DFT results

Calculations on W3NP [I4/mcm] with MACE-MPA-0 (machine-learned potential) yield a formation enthalpy of -0.03 eV atom⁻¹.
With SevenNet-0 (machine-learned potential), we obtain for Bi$_{2}$MgEu [I4/mmm] a formation enthalpy of -0.59 eV atom⁻¹.
Calculations on Ga$_{2}$Co$_{5}$Fe [I4/mmm] with MACE-MPA-0 (machine-learned potential) yield a formation enthalpy of -0.13 eV atom⁻¹.
With DFT (LDA), we obtain for KNbSe2 [P63/mmc] a formation enthalpy of -1.10 eV atom⁻¹.
With DFT (r2SCAN), we obtain for Sn$_{3}$Al$_{5}$ [P4/mmm] a formation enthalpy of 0.26 eV atom⁻¹.
Calculations on AlZnPSe [R3m] with r2SCAN+SOC yield a formation enthalpy of -0.79 eV atom⁻¹.
With hybrid DFT (HSE06), we obtain for NiFeNb [Pma2] (remark: doubtful: it includes the strain energy of another functional's geometry) a formation enthalpy of -0.03 eV atom⁻¹.
With DFT (r2SCAN), we obtain for BiPbRb [P6$_{3}$mc] a formation enthalpy of -0.38 eV atom⁻¹.